First-principles data

According to LDA, AlGaP₂ (space group R3m, No. 160) (-2.25% biaxial strain in the (11-20) plane) has an energy relative to the unstrained structure of 12.12 meV atom⁻¹ and a mean in-plane stress (negative in compression) of -4.321 GPa. At the r2SCAN+SOC level, Au₂Ba₃ (space group R3̄, No. 148) (+2% biaxial strain in the (0001) plane, other dimensions held) shows a density of states N(E) averaged over approximately E_F ± 0.4 eV of 0.834 states/eV per atom. At the MACE-MPA-0 (machine-learned potential) level, MnVZr (space group Imma, No. 74) shows a B_0 of 172 GPa. According to r2SCAN, S₂Ti (space group P3̄m1, No. 164) has a density of states N(E) averaged over approximately E_F ± 0.2 eV of 0.102 states/eV per atom. At the LAK level, Ga3AlSb4 (space group R3m) (+3.38% shear strain between [0001] and [1-100]) shows a calculated lowest direct bandgap of 0.801 eV. At the MACE-MPA-0 (machine-learned potential) level, Hf4SnO10 (space group C2/m) shows a volume of 11.0 A^3/atom. According to r2SCAN+rVV10, Mg₂O₆VY (space group Cc, No. 9) (remark: doubtful: it includes the strain energy of another functional's geometry) has an E_f of -2.99 eV/atom. At the PBE level, Cr3MnSi4 (space group R3) (remark: doubtful) shows an E_f of -0.33 eV/atom.